Simulation summary

At the HSE06 on r2SCAN geometries level, an In atom (neighbours O at 2.08, 2.16, 2.17, 2.22, 2.27 and 2.30 Å; nearest metal Zn at 3.01 Å; 4.14 Å from the defect) at an O vacancy with one H 2.1 Å away (charge 0; as H on metal; the missing O was bonded to 2 In and 1 Zn; the metals nearest to the vacant site are In at 2.1 Å, In at 2.1 Å, Zn at 2.4 Å, Zn at 3.6 Å and Zn at 3.6 Å) in InGaZnO4 (amorphous, low density, 5.53 g/cm³) (remark: a learned potential made the glass; the structure isn't a minimum in HSE06; it may ionize in a larger cell; this form is never the stable one in HSE06) shows a net s spin on the atom (in its PAW sphere) of 0.005 electrons, a net p spin on the atom (in its PAW sphere) of 0.003 electrons and a net d spin on the atom (in its PAW sphere) of 0.001 electrons.